Computed values

Within DFT (PBEsol), cobalt nickel indium antimonide (CoNiInSb) (Pmma) (-1.5% biaxial strain parallel to (100)) is found to have a total magnetic moment per atom of 0.11 μ_B/atom.